Simulation summary

Task: estimate the r²SCAN result for Mn$_2$SbSn (Pnma, No. 62).
Answer: mass per unit volume 6.89 g/cm^3, energy above the lowest-energy combination of other phases 17 meV atom⁻¹, energy of cohesion 3.19 eV per atom and total DOS at the Fermi energy 0.34 per eV per atom

Q: What does r2SCAN+rVV10 give for S$_3$SbSc (Pnma, No. 62)?
A: The mass per unit volume is 4.06 g/cm^3, the energy above the lowest-energy combination of other phases is 108 meV atom⁻¹ and the energy of cohesion is 4.41 eV per atom.